DFT results

formula & symmetry & functional & result & experimental value \\
\hline
CaBiO₃ & C2/c, #15 & r2SCAN meta-GGA & conduction-band effective mass at 5° from the normal to the (001) plane 0.36 mₑ; b-axis electron effective mass 0.82 mₑ; electron effective mass m_e* at 5° from a 0.91 mₑ & - \\
Na₂CdRhF₈ & Cmmm, #65 & HSE06 hybrid DFT & calculated E_g^dir 2.28 eV & - \\
LaMoO₄ & C2/c, #15 & r2SCAN+U & average Bader volume per La atom 17.7 Å3; average Bader volume per Mo atom 10.3 Å3; average Bader volume per O atom 13.6 Å3 & - \\
Cu₂In₃ & P3̄m1, #164 & r2SCAN meta-GGA & minimum Cu–In interatomic distance 2.71 Å & - \\
Ra₂Fe₂OSe₂F₂ & I4/mmm, #139 & r2SCAN meta-GGA & minimum Fe–O interatomic distance 2.11 Å; minimum Ra–F interatomic distance 2.70 Å; minimum Fe–Se interatomic distance 2.73 Å & - \\
Ti₆Nb₂Al & C2/m, #12 & r2SCAN meta-GGA & unscreened intraband plasma energy 2.58 eV; lowest principal unscreened plasma frequency 2.32 eV; position of the lowest plasmon resonance 17.81 eV; localised surface plasmon Q factor (−ε_1/ε_2) for 633 nm light 0.20; solar absorptivity of the opaque material 37 %; VLT (10 nm film) 22 % & - \\
Hg₂GeS₄ & I4̄2m, #121 & HSE06 hybrid DFT & calculated E_g^dir 2.08 eV; bandgap calculated with spin–orbit coupling (SOC) 2.06 eV; calculated E_g^dir (with SOC) 2.06 eV & - \\
CuHgPaTe₃ & P2₁/m, #11 & r2SCAN+rVV10 & average electron effective mass 9.60 mₑ & - \\
Pb3Ga3Ge2SbO14 & P321 & r2SCAN meta-GGA & EFG V_zz (Pb) 11.8 ×10²¹ V/m²; η_Q(Pb) 0.30; EFG V_zz (Ga) -4.77 ×10²¹ V/m²; η_Q(Ga) 0.18; abs(C_Q) for Ga 19.7 MHz; highest NQR transition frequency for Ga 9.91 MHz & - \\
CdSnSbAs & Cc & r2SCAN+rVV10 & arsenic 4p band centre (filled states only, Fermi level at zero) -2.79 eV & - \\
Ca₂LaInTe₄ & P2/m, #10 & r2SCAN+rVV10 & L* 62; CIELAB a* -1; CIE b* -4; C* 5 & - \\
Cs₂KU₂Si₄O₁₄ & P2/m, #10 & r2SCAN+U & magnetic moment 0.0 Bohr magnetons per atom & - \\
KCeSiS4 & P21/m & r2SCAN+rVV10 & density 3.19 g/cm3 & KCeSiS4 (monoclinic, P21): density = 3.176 g/cm³ (single crystal, from X-ray cell) \\
Sr₃Ga₃SbSi₂O₁₄ & P321, #150 & r2SCAN shifted to the HSE06 gap & ordinary refractive index at 589 nm 1.74; n (E ∥ c, λ = 589 nm) 1.76 & - \\
CrNbS₅ & P2₁/m, #11 & r2SCAN+rVV10 & abs(C_Q) for Nb 23.6 MHz; highest NQR transition frequency for Nb 3.91 MHz & - \\
Au₅GaBi & P4/mmm, #123 & r2SCAN meta-GGA & average Bader volume per Au atom 20.6 Å3; average Bader volume per Ga atom 12.9 Å3; average Bader volume per Bi atom 25.9 Å3 & - \\
Rh5Ir2Zn & I4/mmm & r2SCAN meta-GGA & imaginary dielectric function ε_2 (interband only) at 0.5 eV 218; imaginary dielectric function ε_2 (interband only) at 0.75 eV 148; imaginary dielectric function ε_2 (interband only) at 1 eV 107; imaginary dielectric function ε_2 (interband only) at 1.25 eV 73; imaginary dielectric function ε_2 (interband only) at 1.5 eV 53; imaginary dielectric function ε_2 (interband only) at 2 eV 34 & - \\
Cs₂Se₄S & P1̄, #2 & r2SCAN+rVV10 & minimum Se–S interatomic distance 2.25 Å; first-neighbor distance r(Se–Se) 2.34 Å; minimum Cs–Se interatomic distance 3.56 Å & - \\
K₅AgP₂ & P6₃/mmc, #194 & r2SCAN+rVV10 & average Bader volume per K atom 24.9 Å3; average Bader volume per Ag atom 33.2 Å3; average Bader volume per P atom 48.7 Å3 & - \\
YPtAg & P1̄, #2 & r2SCAN meta-GGA & 400–700 nm absorption cross section per volume of a sphere in water in the small-particle limit 17 μm²/μm³; 700–1350 nm absorption cross section per volume of a sphere in water in the small-particle limit 7.0 μm²/μm³ & - \\
La5Y2In4 & P2/m & r2SCAN meta-GGA & largest sphere-integrated spin magnetisation 0.31 μ_B & - \\
CaSnAs & P4/nmm, #129 & r2SCAN+rVV10 & average Bader volume per Ca atom 14.5 Å3; average Bader volume per Sn atom 29.1 Å3; average Bader volume per As atom 36.6 Å3 & - \\
MnInBr₂Cl & P2₁/m, #11 & r2SCAN+U+rVV10 & abs(C_Q) for In 59.8 MHz; highest NQR transition frequency for In 9.90 MHz; EFG V_zz (Cl) 6.25 ×10²¹ V/m²; η_Q(Cl) 0.24; abs(C_Q) for Cl 12.4 MHz; highest NQR transition frequency for Cl 6.24 MHz & - \\
BaGaAlSe₄ & P4/nbm, #125 & r2SCAN+rVV10 & conduction-band effective mass parallel to the ab plane 0.43 mₑ; electron effective mass m_e* along the c direction 0.24 mₑ & - \\